First-principles data

Calculations on Cu3HgC (Pm-3m) with GGA-PBE yield a lattice parameter a of 4.009 Å, a crystal density of 10.39 g/cc, an average distance from each atom to its closest neighbor of 2.170 Å, a distance from copper to the closest atom in its first coordination shell of 2.004 Å and a distance from Cu to its farthest first-shell neighbor of 2.004 Å.
With GGA-PBE, we obtain for Fe7Ge4 (P-6m2, hexagonal) a lattice parameter a of 4.064 Å, a lattice parameter c of 9.945 Å, a crystal density of 7.956 g/cc and an average distance from each atom to its closest neighbor of 2.392 Å.
With GGA-PBE, we obtain for YFe7Co3 (R-3c) a lattice parameter a of 7.198 Å and a lattice parameter c of 20.02 Å.
Calculations on Mo2Re2S5Se3 (Cm, monoclinic) with PBE+D3(BJ) yield a lattice parameter a of 25.31 Å, a unit-cell parameter b of 3.156 Å, a lattice parameter c of 5.498 Å, a crystal density of 7.434 g/cc, an average distance from each atom to its closest neighbor of 2.422 Å and a β (conventional cell) of 102.0 deg.
With rVV10, we obtain for SbNiSe3 (C2/m, monoclinic) (4.5 GPa) a lattice parameter a of 6.693 Å, a unit-cell parameter b of 11.28 Å, a lattice parameter c of 6.205 Å, a crystal density of 6.364 g/cc, an average distance from each atom to its closest neighbor of 2.490 Å and a mean radius of the first coordination shell around the selenium site of 2.512 Å.
In the lab, unstrained SrHfO3 (orthorhombic perovskite, Pnma) shows a density of 7.6 g/cm³. With GGA-PBE, we obtain for SrHfO3 (Imma) (-1.5% biaxial strain in the (001) plane) a lattice parameter a of 5.758 Å, a unit-cell parameter b of 8.086 Å, a lattice parameter c of 5.909 Å, a crystal density of 7.584 g/cc, an average distance from each atom to its closest neighbor of 2.172 Å and a distance from oxygen to the closest atom in its first coordination shell of 2.079 Å.
With LDA, we obtain for Cd2Zn2S3Se (Pmm2, orthorhombic) a lattice parameter a of 3.927 Å, a unit-cell parameter b of 3.952 Å, a lattice parameter c of 11.33 Å, a crystal density of 5.012 g/cc and an average distance from each atom to its closest neighbor of 2.396 Å.
In the lab, unstrained NbSi2 (hexagonal, P6222) shows a = 4.78, c = 6.56 Å and a density of 5.6 g/cm³. With GGA-PBEsol, we obtain for C40 NbSi2 (P6422, hexagonal) (uniaxial strain ∥ [1-100]: -1.5%) a lattice parameter a of 4.718 Å, a lattice parameter c of 6.580 Å, a crystal density of 5.803 g/cc, an average distance from each atom to its closest neighbor of 2.569 Å, a distance from niobium to the closest atom in its first coordination shell of 2.597 Å and a distance from Nb to its farthest first-shell neighbor of 2.805 Å.